[r2SCAN+rVV10] CsSb2S4 (P-1): density ρ = 4.25 g/cm^3, energy above the lowest-energy combination of other phases = -13 meV/atom, cohesive energy Ec = 3.32 eV atom⁻¹
[r2SCAN+rVV10] Sn5SbTe4 (I4/mmm, No. 139): density ρ = 6.59 g/cm^3, energy above the lowest-energy combination of other phases = 17 meV/atom, cohesive energy Ec = 3.23 eV atom⁻¹, N(EF) = 0.24 per eV per atom
[r2SCAN] Zn2MgO3 (Cmc21, No. 36): density ρ = 4.75 g/cm^3, energy above the lowest-energy combination of other phases = 34 meV/atom, cohesive energy Ec = 4.23 eV atom⁻¹
[r2SCAN+rVV10] HfLi2As2 (P-3m1, No. 164): density ρ = 6.26 g/cm^3, energy above the lowest-energy combination of other phases = -38 meV/atom, cohesive energy Ec = 4.19 eV atom⁻¹, N(EF) = 0.05 per eV per atom
[r2SCAN] Hf4BN3 (Pm-3m, No. 221): density ρ = 13.15 g/cm^3, energy above the lowest-energy combination of other phases = 0 meV/atom, cohesive energy Ec = 7.42 eV atom⁻¹, N(EF) = 0.26 per eV per atom
[r2SCAN+rVV10] Hg2Y7Te2 (Imm2, No. 44): density ρ = 6.72 g/cm^3, energy above the lowest-energy combination of other phases = 7 meV/atom, cohesive energy Ec = 4.19 eV atom⁻¹, N(EF) = 0.65 per eV per atom
[r2SCAN] Ba2ZnWO6 (barium zinc tungstate) (Fm-3m, No. 225): density ρ = 7.66 g/cm^3, energy above the lowest-energy combination of other phases = -18 meV/atom, cohesive energy Ec = 5.74 eV atom⁻¹
[r2SCAN+rVV10] ThCu2Ba2Se5 (C2/m, No. 12): density ρ = 6.50 g/cm^3, energy above the lowest-energy combination of other phases = -17 meV/atom, cohesive energy Ec = 4.94 eV atom⁻¹
[r2SCAN] beta-Gd2B4O9: density ρ = 5.87 g/cm^3, energy above the lowest-energy combination of other phases = -4 meV/atom, cohesive energy Ec = 6.96 eV atom⁻¹
[r2SCAN] Cs2Te3 (Cmc21, No. 36): density ρ = 4.58 g/cm^3, energy above the lowest-energy combination of other phases = -25 meV/atom, cohesive energy Ec = 2.56 eV atom⁻¹
[r2SCAN] Ga4Co5Fe (P4/mmm, No. 123): density ρ = 8.98 g/cm^3, energy above the lowest-energy combination of other phases = 14 meV/atom, cohesive energy Ec = 4.17 eV atom⁻¹, N(EF) = 0.26 per eV per atom
[r2SCAN] Nb2Ti3B6 (Cmmm, No. 65): density ρ = 5.77 g/cm^3, energy above the lowest-energy combination of other phases = 0 meV/atom, cohesive energy Ec = 6.75 eV atom⁻¹, N(EF) = 0.30 per eV per atom
[r2SCAN] Cu4KSb2 (R-3m, No. 166): density ρ = 6.17 g/cm^3, energy above the lowest-energy combination of other phases = 6 meV/atom, cohesive energy Ec = 3.24 eV atom⁻¹, N(EF) = 0.24 per eV per atom
[r2SCAN+rVV10] AgSbTe (C2/m): density ρ = 7.10 g/cm^3, energy above the lowest-energy combination of other phases = 50 meV/atom, cohesive energy Ec = 2.85 eV atom⁻¹, N(EF) = 0.21 per eV per atom
[r2SCAN+rVV10] SnGd2I2 (R-3m, No. 166): density ρ = 6.38 g/cm^3, energy above the lowest-energy combination of other phases = -12 meV/atom, cohesive energy Ec = 4.27 eV atom⁻¹
[r2SCAN] Cu3CsS3 (Pm-3n, No. 223): density ρ = 5.03 g/cm^3, energy above the lowest-energy combination of other phases = -18 meV/atom, cohesive energy Ec = 3.64 eV atom⁻¹, N(EF) = 0.64 per eV per atom
[r2SCAN] Bi2La2O7 (Fd-3m, No. 227): density ρ = 7.69 g/cm^3, energy above the lowest-energy combination of other phases = 58 meV/atom, cohesive energy Ec = 5.21 eV atom⁻¹, N(EF) = 0.47 per eV per atom
[r2SCAN] La2Pt3Si (P21/m): density ρ = 11.46 g/cm^3, energy above the lowest-energy combination of other phases = 53 meV/atom, cohesive energy Ec = 6.11 eV atom⁻¹, N(EF) = 0.53 per eV per atom
[r2SCAN+rVV10] ordered HgTe0.75S0.25 (Pmn21, No. 31): density ρ = 7.83 g/cm^3, energy above the lowest-energy combination of other phases = 25 meV/atom, cohesive energy Ec = 1.85 eV atom⁻¹, N(EF) = 0.00 per eV per atom
[r2SCAN+rVV10] ZnCo2O4 (Fd-3m): density ρ = 6.31 g/cm^3, cohesive energy Ec = 4.81 eV atom⁻¹
[r2SCAN] Ti4TaIr (C2/m): density ρ = 9.59 g/cm^3, energy above the lowest-energy combination of other phases = 20 meV/atom, cohesive energy Ec = 6.03 eV atom⁻¹, N(EF) = 1.08 per eV per atom
[r2SCAN] Ca3TlN (Pm-3m): density ρ = 4.73 g/cm^3, energy above the lowest-energy combination of other phases = 27 meV/atom, cohesive energy Ec = 3.39 eV atom⁻¹, N(EF) = 0.55 per eV per atom
[r2SCAN] Au2Pd8Ge (C2/m, No. 12): density ρ = 12.90 g/cm^3, energy above the lowest-energy combination of other phases = 24 meV/atom, cohesive energy Ec = 4.13 eV atom⁻¹, N(EF) = 0.60 per eV per atom
[r2SCAN] Pd6TiLi (Fm-3m, No. 225): density ρ = 9.89 g/cm^3, energy above the lowest-energy combination of other phases = 38 meV/atom, cohesive energy Ec = 4.30 eV atom⁻¹, N(EF) = 0.95 per eV per atom
[PBEsol] Ni3Co2 (I4/mmm, No. 139): density ρ = 9.39 g/cm^3, energy above the lowest-energy combination of other phases = 10 meV/atom, N(EF) = 0.96 per eV per atom [experimental value: Co0.4Ni0.6 (alloy, Fm-3m): density 9 g/cm³ (film, electrodeposited)]
[r2SCAN] TcP3 (Pnma, No. 62): density ρ = 5.14 g/cm^3, energy above the lowest-energy combination of other phases = -3 meV/atom, cohesive energy Ec = 4.63 eV atom⁻¹
[r2SCAN] Sn3In (I4/mmm, No. 139): density ρ = 7.23 g/cm^3, energy above the lowest-energy combination of other phases = 171 meV/atom, cohesive energy Ec = 2.87 eV atom⁻¹, N(EF) = 0.42 per eV per atom
[r2SCAN] Ga4HgAs4Se (R3m, No. 160): density ρ = 5.97 g/cm^3, energy above the lowest-energy combination of other phases = 14 meV/atom, cohesive energy Ec = 2.99 eV atom⁻¹
[r2SCAN] Li5ReO5 (C2/m): density ρ = 4.86 g/cm^3, energy above the lowest-energy combination of other phases = 41 meV/atom, cohesive energy Ec = 4.71 eV atom⁻¹
[r2SCAN] Co2HfPa (I4/mmm, No. 139): density ρ = 12.57 g/cm^3, energy above the lowest-energy combination of other phases = 232 meV/atom, cohesive energy Ec = 5.62 eV atom⁻¹, N(EF) = 0.85 per eV per atom
[r2SCAN] C15 MgZn2 (Fd-3m): density ρ = 5.34 g/cm^3, energy above the lowest-energy combination of other phases = 10 meV/atom, cohesive energy Ec = 1.71 eV atom⁻¹, N(EF) = 0.18 per eV per atom [experimental value: MgZn2 (η', distorted Ni2In (B8_2) type, P21/m): density 4.34 g/cm³ (density from lattice constants, precipitate in Al-Zn-Mg alloy, electron diffraction)]
[r2SCAN] VScSi (P4/nmm, No. 129): density ρ = 4.14 g/cm^3, energy above the lowest-energy combination of other phases = 2 meV/atom, cohesive energy Ec = 5.14 eV atom⁻¹, N(EF) = 0.50 per eV per atom